Q: What does PBEsol ΔSCF on HSE06 geometries give for an O atom (bonded to 2 Si at 1.63 to 1.64 Å with an angle of 150°; 0.0 Å from the defect's centre; 4.2 Å into the amorphous SiO2 from the interface) at an O dangling bond (backed by one Si) (charge +1; 4.2 Å into the amorphous SiO2 from the interface) in a stack of (111)Si/SiO2 structure (remark: atoms' shifts narrowly missed their lab check; one small model of the interface; atoms move off their sites; the defect has rebonded away from its first site; a final state kept from drawing electrons into an empty level)?
A: The final-state (screening) part of the O 1s shift (relative to the same atom without the defect) is -0.65 eV.

Task: estimate the r²SCAN ΔSCF on r²SCAN+rVV10 geometries result for a surface O atom (bonded to 2 H and Zn; donating 2 H bonds to O; 0.6 Å above the adsorbate-free surface's top heavy atom) beside reacted SiH4 (split into SiH3 (on O) and H (on Zn)) on (0001)-oriented wurtzite-phase ZnO, surface-hydroxylated to 5.6 bridging OH groups/nm² (coverage 0.92 per nm²) (remark: its lab check passed, but had no case like this; the slab has an unscreened polarization field; other products may be lower).
Answer: final-state (screening) part of the O 1s shift (relative to the substrate's own line) 1.76 eV

Q: What does PBEsol ΔSCF on HSE06 geometries give for an O atom (bonded to 4 Ga at 1.91 to 2.08 Å; 0.2 Å from the defect's centre; 1.4 Å into the GaN from the interface at the Ga face (0001) of GaN) at an N vacancy (charge +3; 1.3 Å into the GaN from the interface at the Ga face (0001) of GaN) in a stack of GaN capped with SiO2 on its polar surfaces (remark: atoms' shifts narrowly missed their lab check; one small model of the interface; includes a wider rearrangement of the stack; atoms move off their sites)?
A: The final-state (screening) part of the O 1s shift (relative to the same atom without the defect) is -1.15 eV.